First-principles data

vdW-DF2 run on rhombohedral Sc4IrCoPd2 [R-3m, #166] (remark: doubtful: it includes the strain energy of another functional's geometry) finished: ΔHf = -0.8 eV atom⁻¹
HSE06 run on trigonal MoSn3S8 [P3m1, #156] (remark: doubtful: it includes the strain energy of another functional's geometry) finished: ΔHf = -0.4 eV atom⁻¹
GGA-PBEsol run on trigonal Fe2Al2Si [P-3m1, #164] finished: ΔHf = -0.4 eV atom⁻¹
RPA@r2SCAN run on cubic KBaP [F-43m, #216] finished: ΔHf = -0.8 eV atom⁻¹
PET-OMat-S (machine-learned potential) run on InAl2PSb2 [Cm] finished: ΔHf = -0.2 eV atom⁻¹
SOGGA run on rhombohedral Sn2Ge11Si [R3m, #160] (remark: doubtful: it includes the strain energy of another functional's geometry) finished: ΔHf = 0.1 eV atom⁻¹
r²SCAN run on trigonal MgCd3Se2Te2 [P3m1, #156] finished: ΔHf = -0.8 eV atom⁻¹
PET-OMat-S (machine-learned potential) run on tetragonal Mn5Ga2Si [I4/mmm, #139] finished: ΔHf = -0.2 eV atom⁻¹
r²SCAN run on cubic Sr2LuFeO6 [Fm-3m, #225] finished: ΔHf = -2.8 eV atom⁻¹
mBEEF run on orthorhombic AlB4P4Sb [Imm2, #44] (remark: doubtful: it includes the strain energy of another functional's geometry) finished: ΔHf = -0.2 eV atom⁻¹
MACE-MPA-0 (machine-learned potential) run on Y3Ni2Au3 [P-62m] finished: ΔHf = -0.7 eV atom⁻¹
GGA-PBEsol run on monoclinic Ge5SiC4 [Cm, #8] finished: ΔHf = 0.6 eV atom⁻¹
SOGGA run on triclinic CdSnGePAs [P1, #1] finished: ΔHf = 0.0 eV atom⁻¹
LDA run on HgZn3S3Se [P3m1] finished: ΔHf = -0.7 eV atom⁻¹
AM05 run on monoclinic Sc3Ni4Zn2 [C2/m, #12] (remark: doubtful: it includes the strain energy of another functional's geometry) finished: ΔHf = -0.4 eV atom⁻¹
AM05 run on Ba2NbMoO6 [Fm-3m] (remark: not the ground state; doubtful: it includes the strain energy of another functional's geometry) finished: ΔHf = -2.8 eV atom⁻¹
r²SCAN run on Mn4SiC2As [P-6m2] (remark: not the ground state; doubtful) finished: ΔHf = -0.1 eV atom⁻¹
WC run on Tl3SbBr6 [Fm-3m] finished: ΔHf = -0.9 eV atom⁻¹
r²SCAN run on PbTiGeO5 [C2/c] finished: ΔHf = -2.3 eV atom⁻¹
GGA-PBEsol run on AgScTeS [I212121] finished: ΔHf = -0.8 eV atom⁻¹
GGA-PBEsol run on PbSi4 [Imm2] finished: ΔHf = 0.2 eV atom⁻¹
HSE06 run on cubic Rb2LiInH6 [Fm-3m, #225] finished: ΔHf = -0.1 eV atom⁻¹
r²SCAN run on tetragonal SiO2 (silica) [I4_1/amd, #141], anatase-type starting geometry finished: ΔHf = -2.8 eV atom⁻¹ [experiment: SiO2 (α-tridymite): formation enthalpy -909 kJ/mol]
SevenNet-l3i5 (machine-learned potential) run on hexagonal SrPtAg4 [P-6m2, #187] finished: ΔHf = -0.3 eV atom⁻¹